Simulation summary

formula  case  theory  remark  nuclear quadrupole coupling constant C_Q of ⁷¹Ga [MHz]
InGaZnO4 with an amorphous structure  Ga atom (bonded to 6 O; 3.90 Å from the defect) at an O vacancy holding one H (charge -1; as H on metal; the missing O was bonded to 1 In, 1 Ga and 1 Zn; nearest metals In at 1.5 Å, Ga at 1.6 Å, Ga at 2.6 Å, Ga at 3.5 Å and Ga at 3.6 Å)  LAK on r²SCAN geometries  such values missed their lab check; a learned potential made the glass; the structure isn't a minimum in HSE06; metals trap two of the electrons, and in HSE06 such forms are almost never as stable as charge +1  12.0
Ga2O3 with an amorphous structure  Ga atom (bonded to 5 O; 3.55 Å from the defect) at an O vacancy (charge 0; the missing O was bonded to 3 Ga; nearest metals Ga at 1.6 Å, Ga at 1.6 Å, Ga at 1.9 Å, Ga at 3.4 Å and Ga at 3.5 Å)  LAK on r²SCAN geometries  such values missed their lab check; a learned potential made the glass  16.7